DFT results

According to r2SCAN, a P–vacancy defect pair (PIn–VIn) in zinc-blende InP (charge -1, Cs symmetry, atom: the defect's P, with 4 P as neighbours) (remark: further local modes may be missing) has a single-atom spring constant k_max along the stiffest direction with all other atoms clamped of 12.9 eV/Å², an on-site force constant along the intermediate principal axis (all other atoms fixed) of 10.8 eV/Å² and an on-site force constant along the softest direction (all other atoms fixed) of 10.8 eV/Å². At the r2SCAN level, a Ca–H defect pair (Ca_Al–H_i) in w-AlN (charge 0, Cs symmetry, atom: the defect's H, with 1 N as neighbours) shows a single-atom spring constant k_max along the stiffest direction with all other atoms clamped of 39.6 eV/Å², an on-site force constant along the intermediate principal axis (all other atoms fixed) of 3.82 eV/Å², an on-site force constant along the softest direction (all other atoms fixed) of 3.40 eV/Å² and a H − D isotopic difference in harmonic zero-point vibrational energy (ZPVE) of 93 meV. According to r2SCAN, an O–P defect pair (OS–PS) in 2H-MoS2 (2H polytype, at the measured lattice, charge -1, C3v symmetry, atom: the defect's P, with 3 Mo and 1 O as neighbours) has a single-atom spring constant k_max along the stiffest direction with all other atoms clamped of 16.9 eV/Å², an on-site force constant along the intermediate principal axis (all other atoms fixed) of 10.1 eV/Å² and an on-site force constant along the softest direction (all other atoms fixed) of 9.84 eV/Å². At the r2SCAN level, an Au–Li defect pair (Au_Si–Li_i) in Si-I (charge -1, Cs but nearly C3v symmetry, atom: the defect's Li, with 1 Au and 9 Si as neighbours) shows a single-atom spring constant k_max along the stiffest direction with all other atoms clamped of 5.35 eV/Å², an on-site force constant along the intermediate principal axis (all other atoms fixed) of 3.86 eV/Å² and an on-site force constant along the softest direction (all other atoms fixed) of 3.78 eV/Å². At the r2SCAN level, a C–Si defect pair (CO–SiAl) in alpha-Al2O3 (space group R-3c, no. 167) (charge +2, C1 symmetry, atom: the defect's C, with 1 O, 1 Si and 2 Al as neighbours) shows a single-atom spring constant k_max along the stiffest direction with all other atoms clamped of 31.7 eV/Å², an on-site force constant along the intermediate principal axis (all other atoms fixed) of 16.5 eV/Å² and an on-site force constant along the softest direction (all other atoms fixed) of 12.9 eV/Å². At the r2SCAN level, Si on Ga's site next to Si on Ga's site in zinc-blende GaP (space group F-43m) (charge 0, Cs symmetry, atom: the defect's Si with the shorter distance to its nearest P, with 3 P and 1 Si as neighbours) (remark: the structure may be metastable in r2SCAN) shows a single-atom spring constant k_max along the stiffest direction with all other atoms clamped of 16.7 eV/Å², an on-site force constant along the intermediate principal axis (all other atoms fixed) of 15.5 eV/Å² and an on-site force constant along the softest direction (all other atoms fixed) of 4.11 eV/Å². According to r2SCAN, a F–P defect pair (FO–PSi) in Si2N2O (space group Cmc21, no. 36) (charge 0, C1 symmetry, atom: the defect's F, with 1 Si as neighbours) has a single-atom spring constant k_max along the stiffest direction with all other atoms clamped of 35.9 eV/Å², an on-site force constant along the intermediate principal axis (all other atoms fixed) of 3.61 eV/Å² and an on-site force constant along the softest direction (all other atoms fixed) of 2.86 eV/Å². At the r2SCAN level, a P–Y defect pair (PSi–YZr) in zircon-type ZrSiO4 (charge 0, C2v symmetry, atom: the defect's P, with 4 O as neighbours) shows a single-atom spring constant k_max along the stiffest direction with all other atoms clamped of 73.1 eV/Å², an on-site force constant along the intermediate principal axis (all other atoms fixed) of 62.4 eV/Å² and an on-site force constant along the softest direction (all other atoms fixed) of 54.7 eV/Å². At the r2SCAN level, a C–H defect pair (C_Si–H_i) in beta-SiC (3C polytype, charge +1, C3v symmetry, atom: the defect's H, with 1 C as neighbours) shows a single-atom spring constant k_max along the stiffest direction with all other atoms clamped of 30.6 eV/Å², an on-site force constant along the intermediate principal axis (all other atoms fixed) of 2.18 eV/Å², an on-site force constant along the softest direction (all other atoms fixed) of 2.16 eV/Å² and a H − D isotopic difference in harmonic zero-point vibrational energy (ZPVE) of 78 meV. At the r2SCAN level, a Sn–H defect pair (Sn_In–H_i) in CuAu-I ordered In0.5Ga0.5As (In and Ga in alternate (001) planes (the real alloy is mostly random), charge 0, Cs symmetry, atom: the defect's H, with 1 Sn as neighbours) shows a single-atom spring constant k_max along the stiffest direction with all other atoms clamped of 7.60 eV/Å², an on-site force constant along the intermediate principal axis (all other atoms fixed) of 2.06 eV/Å², an on-site force constant along the softest direction (all other atoms fixed) of 1.58 eV/Å² and a H − D isotopic difference in harmonic zero-point vibrational energy (ZPVE) of 51 meV. At the r2SCAN level, an Al–Si defect pair (AlHf–SiHf) in ordered Hf0.5Zr0.5O2 (space group Pc, no. 7) (polar orthorhombic phase, Hf and Zr in alternate (001) planes, charge -1, C1 symmetry, atom: the defect's Si, with 4 O as neighbours) shows a single-atom spring constant k_max along the stiffest direction with all other atoms clamped of 44.0 eV/Å², an on-site force constant along the intermediate principal axis (all other atoms fixed) of 40.6 eV/Å² and an on-site force constant along the softest direction (all other atoms fixed) of 31.4 eV/Å². According to r2SCAN, a N–N defect pair (NO–NO) in A-La2O3 (charge +4, at a 4-fold site of O, Ci but nearly C2h symmetry, atom: one of the defect's two N, with 1 N and 4 La as neighbours) has a single-atom spring constant k_max along the stiffest direction with all other atoms clamped of 130.8 eV/Å², an on-site force constant along the intermediate principal axis (all other atoms fixed) of 6.71 eV/Å² and an on-site force constant along the softest direction (all other atoms fixed) of 1.05 eV/Å².